Simulation summary

ordered Si0.75Ge0.25O2 in P4/mmm, no. 123 was studied in MACE-MPA-0 (machine-learned potential), where its energy of formation equals -1.66 eV per atom.
Within GGA-PBE, lithium gallium disulfide in P3m1, no. 156 is found to have an energy of formation of -0.71 eV per atom.
AlNiSrO4 in C2, no. 5 was studied in PBE+U, where its energy of formation equals -2.48 eV per atom.
Within r²SCAN, Co4NbTi in F-43m, no. 216 (remark: doubtful) is found to have an energy of formation of -0.14 eV per atom.
Within r²SCAN, ZrSnSe4 in P-3m1 (remark: doubtful: it includes the strain energy of another functional's geometry) is found to have an energy of formation of -1.01 eV per atom.
Within GGA-PBEsol, PtCoRuSi6 in I4mm, no. 107 is found to have an energy of formation of -0.47 eV per atom.
Within r²SCAN, WTeMoO9 in P-3m1, no. 164 (P-3m1 site ordering, fraction of unlike pairs = 100%) (remark: doubtful: it includes the strain energy of another functional's geometry) is found to have an energy of formation of -1.75 eV per atom.
TaTi3Si8 in C222, no. 21 was studied in LDA, where its energy of formation equals -0.66 eV per atom.
NiMnPI in P3m1, no. 156 was studied in GGA-PBEsol (remark: doubtful: it includes the strain energy of another functional's geometry), where its energy of formation equals -0.10 eV per atom.
Within SevenNet-l3i5 (machine-learned potential), Mg2Zn5S6Se in R3m is found to have an energy of formation of -0.95 eV per atom.
ScYSi2O7 in C2/m, no. 12 was studied in BLYP (remark: doubtful: it includes the strain energy of another functional's geometry), where its energy of formation equals -3.31 eV per atom.
Experimentally, MgO2 (Pa-3) has a formation enthalpy of -148.9 kcal/mol (298 K). MgO2 in R-3m was studied in MACE-MPA-0 (machine-learned potential), where its energy of formation equals -1.80 eV per atom.
Within GGA-PBEsol, SrAuMnAs2 in I-4m2 is found to have an energy of formation of -0.48 eV per atom.
Experimentally, WLa2O6 (phase not stated) has a formation enthalpy of -2807 kJ/mol. Within GGA-PBE, WLa2O6 in I-42m, no. 121 is found to have an energy of formation of -2.97 eV per atom.
Within SevenNet-l3i5+D3(BJ) (machine-learned potential), ordered PbZr0.5Ti0.5O3 in Imm2, no. 44 is found to have an energy of formation of -2.42 eV per atom.
Pb2SnTiO6 in P4/mmm was studied in GGA-PBE, where its energy of formation equals -1.80 eV per atom.